Computed values

Ta2BSe2 [R-3m], sheet, 1 layer; HSE06+D3(BJ) (remark: doubtful: it includes the strain energy of another functional's geometry); energy of formation: -0.81 eV per atom
Cu6La2Sr (10-10) [P6/mmm], film thickness 6.4 Å; r²SCAN+SOC (remark: doubtful: it includes the strain energy of another functional's geometry); surface energy: 1.21 J/m²
SrAuP [Pmmm]; hybrid DFT (HSE06); density of states within about 0.4 eV of the Fermi level: 0.172 states/eV per atom
Ge2Hf3Ni4Si2 [Immm]; r²SCAN+rVV10; volume: 14.1 Å³ per atom
Hf3NiSi3 [C2/m], Ge(Si) center (next to 7 Hf, 1 Ni and 1 Si), on 1 of 18 sublattice sites; hybrid DFT (HSE06) (remark: doubtful: it includes the strain energy of another functional's geometry); substitution energy: 0.37 eV
MgPd4Sn2Sr (11-20) [R-3m], film thickness 11.3 Å; HSE12s (remark: doubtful); density of states within about 0.2 eV of the Fermi level: 0.380 states/eV per atom
CsTe2Ti [C2/c]; BEEF-vdW; largest spin moment on one atom: 0.891 μB
AgMgPtZr [F-43m]; r²SCAN+SOC; density of states within about 0.2 eV of the Fermi level: 0.633 states/eV per atom; mean Fermi velocity: 4.167 10⁵ m/s
PtAg2 [P2/m], (100) surface, 13.9 Å film; WC; calculated band gap: 0.00 eV
MgO6Sn3Zn2 [Cm], neutral Va(Sn) center (site 1 of 3), 24-atom supercell, elemental reference states; HSE06+D3(BJ) (remark: doubtful: it includes the strain energy of another functional's geometry); defect formation energy: 5.38 eV
MnNb5 [P4/mmm]; MACE-MPA-0 (machine-learned potential) (remark: without LO-TO splitting); top optical phonon: 246 cm⁻¹
IrRhTi4 [P4/mmm]; rev-vdW-DF2; density of states within about 0.2 eV of the Fermi level: 0.427 states/eV per atom